{"compound": "Pt2ZnGa4", "space_group": "R-3m", "method": "r2SCAN", "computed energy band gap [eV]": 0.0}
{"compound": "Pd8Sn2As", "space_group": "P4/mmm", "method": "r2SCAN", "average Pd Bader charge [e]": -0.23, "average Sn Bader charge [e]": 0.85, "average As Bader charge [e]": 0.14}
{"compound": "AgTeO3", "space_group": "P2_1/m", "method": "r2SCAN", "electron band mass [m0]": 1.60}
{"compound": "NaSbBr2Cl4", "space_group": "P4_2/m", "method": "r2SCAN+rVV10", "closest Sb–Cl contact distance [Å]": 2.41, "closest Sb–Br contact distance [Å]": 2.55, "closest Na–Cl contact distance [Å]": 2.80}
{"compound": "BaLaPd8B2", "space_group": "P6/mmm", "method": "r2SCAN", "Re εr at 633 nm wavelength": 3.8, "imaginary part of the relative permittivity at 633 nm": 21}
{"compound": "Fe2As3", "space_group": "R-3c", "method": "r2SCAN", "closest Fe–As contact distance [Å]": 2.33}
{"compound": "K2CdP2O7", "space_group": "C2/c", "method": "HSE06", "computed minimum vertical gap between the valence and conduction bands [eV]": 5.91, "computed Eg (with SOC) [eV]": 5.91}
{"compound": "CaY3Rh4", "space_group": "P4/mmm", "method": "r2SCAN", "shear modulus G [GPa]": 39.4, "Young's modulus E [GPa]": 105, "Poisson's ratio σ": 0.33, "density ρ [g/cm³]": 7.54, "B [GPa]": 106, "universal anisotropy": 0.02}
{"compound": "PbCd2MnCl8", "space_group": "P2/m", "method": "r2SCAN+U+rVV10", "Mn quadrupolar coupling magnitude [MHz]": 18.6, "highest zero-field quadrupole resonance frequency of the Mn nuclei [MHz]": 5.46}
{"compound": "HgIn3F3", "space_group": "P21/m", "method": "r2SCAN+rVV10", "fluorine 2p occupation number per atom": 5.5, "DOS-weighted average of E − EF over occupied F 2p states [eV]": -6.56}
{"compound": "Ba6Ag2Zn", "space_group": "Fmmm", "method": "r2SCAN+rVV10", "bulk elastic modulus [GPa]": 17}
{"compound": "KEuMnH6", "space_group": "F-43m", "method": "r2SCAN", "ΔHf [eV/atom]": -0.3}
{"compound": "RbTlMgF4", "space_group": "I4mm", "method": "r2SCAN + SOC", "spin splitting of the valence band [meV]": 2, "spin-orbit-induced spin splitting in the conduction band [meV]": 39}
{"compound": "Ca2FeRhO6", "space_group": "P2_1/c", "method": "r2SCAN+U", "average Ca Bader charge [e]": 1.61, "average Fe Bader charge [e]": 1.92, "average Rh Bader charge [e]": 1.79, "average O Bader charge [e]": -1.15}
{"compound": "CdZn4S5", "space_group": "P3m1", "experimental value": "Cd0.2Zn0.8S (alloy): electronic permittivity 5.1 (infrared reflection)", "method": "r2SCAN shifted to the HSE06 gap", "n∞": 2.29, "high-frequency relative permittivity": 5.25, "refractive index at 589 nm": 2.40, "long-wavelength refractive-index anisotropy": 0.040, "optical anisotropy Δn (589 nm)": 0.045, "threshold energy for direct absorption of 1 per micrometer [eV]": 2.83}
{"compound": "Na10YbSn12", "space_group": "I-43m", "method": "r2SCAN", "ytterbium 5d occupation number per atom": 1.8, "VBM-referenced center of mass of the occupied Yb 5d partial DOS [eV]": -3.88, "ytterbium 4f occupation number per atom": 13.8, "VBM-referenced center of mass of the occupied Yb 4f partial DOS [eV]": -0.03, "tin 5s occupation number per atom": 1.5, "VBM-referenced center of mass of the occupied Sn 5s partial DOS [eV]": -6.86}
{"compound": "KGa2UCl8", "space_group": "P2/m", "method": "HSE06", "computed minimum vertical gap between the valence and conduction bands [eV]": 1.58}
{"compound": "NbWFe4", "space_group": "P-3m1", "method": "r2SCAN", "ρλ along the worst axis [×10⁻¹⁶ Ω m²]": 21.3, "degree of spin polarization of the current [%]": 3}
{"compound": "Ca2Ni3Si2", "space_group": "C2/m", "method": "r2SCAN", "average atomic basin volume of calcium from Bader analysis [Å³]": 14.1, "average atomic basin volume of nickel from Bader analysis [Å³]": 17.5, "average atomic basin volume of silicon from Bader analysis [Å³]": 18.8}
{"compound": "C8H4N2", "space_group": "Pmn21", "method": "r2SCAN+rVV10", "average C Bader charge [e]": 0.26, "average H Bader charge [e]": 0.12, "average N Bader charge [e]": -1.27}
{"compound": "CoMoSeO6", "space_group": "P2_12_12", "method": "r2SCAN+U+rVV10", "in-plane me* [m0]": 1.9, "density of states effective mass for electrons [m0]": 4.7, "CB effective density of states at 300 K [cm⁻³]": 2.6e+20, "CB1–CB2 separation within the CBM spin channel [eV]": 0.00, "hole effective mass [m0]": 3.8, "in-plane hole effective mass m*h,∥ [m0]": 2.8}
{"compound": "MnFeTe4", "space_group": "C2/m", "method": "r2SCAN+rVV10", "Mn 3d projected DOS at the Fermi level (states/eV per Mn atom)": 0.26, "Fe 3d projected DOS at the Fermi level (states/eV per Fe atom)": 0.78, "Te 5s projected DOS at the Fermi level (states/eV per Te atom)": 0.012, "Te 5p projected DOS at the Fermi level (states/eV per Te atom)": 0.40}
{"compound": "Ra2AcNbO6", "space_group": "C2/m", "method": "r2SCAN", "electron band mass [m0]": 0.79}
{"compound": "CsNaPtF6", "space_group": "P312", "method": "HSE06", "computed energy band gap [eV]": 5.1}
{"compound": "HgSb2I6", "space_group": "P-31m", "method": "r2SCAN+rVV10", "VBM-referenced center of mass of the occupied I 5p partial DOS [eV]": -2.95}
{"compound": "LaNiPdSnAs", "space_group": "P4/nmm", "method": "r2SCAN", "DOS(EF) (with SOC) [per eV per atom]": 0.49}
{"compound": "Pd2TaGa", "space_group": "P4/mmm", "method": "r2SCAN", "computed energy band gap [eV]": 0.0}
{"compound": "Sr2Ag2Zn15", "space_group": "R-3m", "method": "r2SCAN", "ΔHf [eV/atom]": -0.2}
{"compound": "Cu5MnBr12", "space_group": "C2/m", "method": "r2SCAN+U+rVV10", "ΔHf [eV/atom]": -0.5}
{"compound": "MgPuN2", "space_group": "C2/m", "method": "r2SCAN", "VB1–VB2 splitting in the spin channel of the VBM [eV]": 0.05}
{"compound": "MnRhIrAl", "space_group": "F-43m", "method": "r2SCAN", "DOS at EF [per eV per atom]": 0.45}
{"compound": "Cr2Ti3Sb(PO4)6", "space_group": "P1", "method": "r2SCAN+U shifted to the HSE06 gap", "n∞": 1.86, "high-frequency relative permittivity": 3.45, "refractive index at 589 nm": 1.92, "long-wavelength refractive-index anisotropy": 0.068, "optical anisotropy Δn (589 nm)": 0.189, "threshold energy for direct absorption of 1 per micrometer [eV]": 1.84}